compound  system  functional  remark  result
Ag grown pseudomorphically on Pd(110)  coverage of 1 monolayer  r2SCAN+rVV10  the slab's magnetism may be an artefact  work function 4.45 eV; shortest distance from the first layer to substrate Pd 2.78 Å; Bader charge per atom of the first layer 0.09 e; magnitude of the top layer's Hirshfeld spin moment per atom 0.01 μB; top layer's d-band centre relative to the Fermi level -3.75 eV
AlH(CH$_3$)Cl on the Al/Ir-terminated (110) surface of IrAl  -  r2SCAN+rVV10//rev-vdW-DF2  the same calculation in rev-vdW-DF2 missed its lab check; a bond is so stretched that an adsorbate may be little more than its pieces  adsorption energy (negative if bound) -3.44 eV; formation energy (against Al(s), CH4(g), HCl(g) and H2(g)) -3.39 eV